DFT results

Q: What does r²SCAN give for a neutral vacant Zr site (site 3 of 3) in trigonal Zr3Ta3Al2C4 (space group P3m1, no. 156) (supercell size: 36 atoms, reference: pure elements)?
A: The formation energy is 5.84 eV.

Task: estimate the PBEsol result for neutral Si on the Ga site in hexagonal ordered Ba0.5Ca0.5GaSi (space group P6_3/mmc, no. 194) (supercell size: 36 atoms, reference: pure elements).
Answer: formation energy 0.25 eV

Q: What does r²SCAN give for neutral Zr on the vanadium site in rhombohedral Zr2VAl3 (space group R-3m, no. 166) (supercell size: 24 atoms, reference: pure elements)?
A: The formation energy is 0.50 eV.

Task: estimate the HSE06 result for neutral Rh on the Mg site in cubic Mg2RhAu (space group Fm-3m, no. 225) (supercell size: 32 atoms, reference: pure elements) (remark: doubtful: it includes the strain energy of another functional's geometry).
Answer: formation energy 1.80 eV